Compound	Case	Method	Remark	O 1s BE shift (initial state only) vs. mean O BE of the defect-free film [eV]	Defect-induced initial-state shift in the O 1s binding energy of the same atom [eV]
InGaZnO$_{4}$ (amorphous, low density, 5.24 g/cm³)	O atom (bonded to 3 In and 1 Zn; 3.22 Å from the defect) at an O vacancy holding one H (charge +1; as H on metal; the missing O was bonded to 2 In and 1 Ga; nearest metals Ga at 1.8 Å, In at 2.3 Å, In at 2.4 Å, Ga at 3.3 Å and In at 3.4 Å)	DFT (r2SCAN)	not checked against measurements; a learned potential made the glass; without the cell's charged background, about 0.2 eV higher per unit of positive charge; with the core hole its sign may differ	0.51	0.05
a-In-Zn-O (cation ratio In:Zn = 1:3)	O atom (bonded to 1 In and 3 Zn; 2.65 Å from the defect) at an O vacancy (charge 0; the missing O was bonded to 2 In and 2 Zn; nearest metals In at 1.4 Å, Zn at 2.1 Å, In at 2.7 Å, Zn at 3.2 Å and Zn at 3.3 Å)	DFT (r2SCAN)	not checked against measurements; a learned potential made the glass; includes a lasting rearrangement of the glass; with the core hole its sign may differ	0.07	-0.10
amorphous In-Ga-Zn oxide (In:Ga:Zn = 2:2:1)	O atom (bonded to 2 In and 1 Ga; 3.28 Å from the defect) at interstitial H (charge +1; as a hydroxyl; nearest metals Ga at 2.4 Å, In at 2.5 Å, Zn at 2.8 Å, Ga at 2.9 Å and In at 3.4 Å)	DFT (r2SCAN)	not checked against measurements; a learned potential made the glass; without the cell's charged background, about 0.2 eV higher per unit of positive charge; with the core hole its sign may differ	-0.62	0.01
amorphous form of Ga$_{2}$O$_{3}$	O atom (bonded to 3 Ga; 1.61 Å from the defect) at an O vacancy holding two H (charge +2; as one H on metal and a hydroxyl; the missing O was bonded to 3 Ga; nearest metals Ga at 1.8 Å, Ga at 1.9 Å, Ga at 2.2 Å, Ga at 2.8 Å and Ga at 2.9 Å)	DFT (r2SCAN)	not checked against measurements; a learned potential made the glass; without the cell's charged background, about 0.2 eV higher per unit of positive charge; with the core hole its sign may differ	0.08	0.30